First-principles data

formula	case	functional	remark	infrared intensity I_⊥ (per cell, field perpendicular to the surface plane) [km/mol]
α-cristobalite SiO2(101) with 4.9 single silanols per nm²	band of the bend of OH bonded to Hf and O (mixed with the torsion of OH bonded to Si; bend of OH bonded to Hf and Si; the lower in wavenumber of 2 such; 2 modes per cell) at the reacting site after the step O-HfCl3* + H2O2 → O-HfCl2(OOH)* + HCl (earlier: HfCl4 binds at O-H and loses Cl as HCl), 1.6 nm² cell	rev-vdW-DF2	not checked against measurements; the product may have lower forms; less sure, as it couples to atoms that were held	0.7
clean a-InGaZnO₄	band of the symmetric Zn-O stretch of O bonded to Al and two Zn (one mode per cell) at the reacting site after the step AlMe2* → AlMe* + Me* (earlier: AlMe3 monomer dissociates at its bond to Me), computational cell 1.2 nm² in area	GGA-PBEsol	not checked against measurements; one small patch, and a learned potential made the glass; the product may have lower forms; less sure, as it couples to atoms that were held	4.9
(0001)-oriented β-Si₃N₄ with 6.0 NH₂ and 6.0 NH surface species per nm²	band of the scissor of NH2 bonded to Hf and Si (mixed with the scissor of NH2 bonded to Hf; 4 modes per cell) at the reacting site before the step N-HfCl2(NH2)* + NH3 → N-HfCl(NH2)2* + HCl (earlier: HfCl4 binds at N-H and loses Cl as HCl, then NH3 replaces the grafted group's Cl with NH2, releasing HCl), computational cell 1.5 nm² in area	GGA-PBEsol	not checked against measurements	34
otherwise clean Si(111)-2×2 with adatoms	band of the bend of SiH bonded to four Si (mixed with the bend of GeH bonded to three Si; 2 modes per cell) at the reacting site before the step H* + H* → H2(g) (at an adatom and the nearest rest atom (Si-H and Ge-H)), computational cell 1.5 nm² in area	r2SCAN+rVV10	not checked against measurements	0.0